First-principles data

According to B2GP-PLYP-D3(BJ)//ωB97X-D3(BJ), the gas-phase ion-pair formation e⁻ + 1,2,4,5-C6H2F4 → C6H2F3⁺ (SMILES Fc1[c]cc(F)c(F)c1) + F⁻ + e⁻ (parent molecule: 1,2,4,5-tetrafluorobenzene) (remark: not checked against measurements) has a thermochemical threshold energy at 0 K of 11.19 eV.

According to CCSD(T)//ωB97X-D3(BJ), the loss of S⁻ from MoSCl2 on gas-phase electron attachment to leave neutral MoCl2 (remark: not checked against measurements; some of this molecule's thresholds have a large triples correction) has a thermochemical threshold energy at 0 K of 2.65 eV.

According to CCSD(T)//ωB97X-D3(BJ), the gas-phase dissociative ionization e⁻ + SnMeF3 → SnF3 + CH3⁺ + 2 e⁻ (remark: not checked against measurements) has a thermochemical threshold energy at 0 K of 12.94 eV.

According to ωB97M-V//ωB97X-D3(BJ), the gas-phase ion-pair formation e⁻ + MgMeCl → MgMe⁺ + Cl⁻ + e⁻ (remark: not checked against measurements) has a thermochemical threshold energy at 0 K of 7.91 eV.

According to PBE0-D3(BJ)//ωB97X-D3(BJ), the electron-induced loss of a singly charged hydrogen cation from gas-phase AsH(CF3) leaving neutral As(CF3) and 2 free electrons (remark: not checked against measurements) has a thermochemical threshold energy at 0 K of 16.51 eV.

At the r2SCAN-D4//ωB97X-D3(BJ) level, the gas-phase dissociative electron attachment e⁻ + YOBr → YBr + O⁻ (remark: not checked against measurements) shows a thermochemical threshold energy at 0 K of 5.74 eV.

At the CCSD(T)//ωB97X-D3(BJ) level, the gas-phase ion-pair formation e⁻ + CF3CH2CHF2 → CHF2CHCF3⁺ (rearranged) + H⁻ + e⁻ (parent molecule: 1,1,1,3,3-pentafluoropropane) (remark: not checked against measurements) shows a thermochemical threshold energy at 0 K of 12.87 eV.

According to ωB97M-V//ωB97X-D3(BJ), the gas-phase EI fragmentation SiBr2I + e⁻ → [SiBrI]⁺ + Br + 2e⁻ (remark: not checked against measurements) has a thermochemical threshold energy at 0 K of 11.05 eV.

According to B2GP-PLYP-D3(BJ)//ωB97X-D3(BJ), the gas-phase ion-pair formation e⁻ + Hf(NH2)(NMe2) → Hf(NH2)⁺ + NMe2⁻ + e⁻ (remark: not checked against measurements) has a thermochemical threshold energy at 0 K of 9.88 eV.

At the r2SCAN-D4//ωB97X-D3(BJ) level, the gas-phase dissociative ionization e⁻ + RhCp(SMe2) → RhCp⁺ + Me2S + 2 e⁻ (remark: not checked against measurements; a ground state's spin is unsure) shows a thermochemical threshold energy at 0 K of 8.04 eV.

According to PBE0-D3(BJ)//ωB97X-D3(BJ), the gas-phase dissociative electron attachment e⁻ + Ir(Me-amd)(cod) → Ir(cod) + Me-amd⁻ (Me-amd: N,N'-dimethylacetamidinato, cod: 1,5-cyclooctadiene) (remark: not checked against measurements) has a thermochemical threshold energy at 0 K of 3.15 eV.

According to ωB97M-V//ωB97X-D3(BJ), the gas-phase ion-pair formation e⁻ + SbH2(iPr) → SbH(iPr)⁺ (rearranged) + H⁻ + e⁻ (remark: not checked against measurements) has a thermochemical threshold energy at 0 K of 9.61 eV.

According to B2GP-PLYP-D3(BJ)//ωB97X-D3(BJ), ion-pair production in the gas phase (e + HfBr2 → HfBr⁺ + Br⁻ + e) (remark: not checked against measurements) has a thermochemical threshold energy at 0 K of 8.29 eV.

At the r2SCAN-D4//ωB97X-D3(BJ) level, the gas-phase dissociative ionization e⁻ + SiF4(PMe3) → SiF4⁺ + PMe3 + 2 e⁻ (remark: not checked against measurements) shows a thermochemical threshold energy at 0 K of 15.01 eV.

At the PBE0-D3(BJ)//ωB97X-D3(BJ) level, the gas-phase dissociative ionization e⁻ + W(CO)2(N2) → W(CO)2 + N2⁺ + 2 e⁻ (remark: not checked against measurements) shows a thermochemical threshold energy at 0 K of 17.25 eV.

According to CCSD(T)//ωB97X-D3(BJ), the gas-phase dissociative ionization e⁻ + BMeEt → BMe + C2H5⁺ + 2 e⁻ (remark: not checked against measurements) has a thermochemical threshold energy at 0 K of 11.01 eV.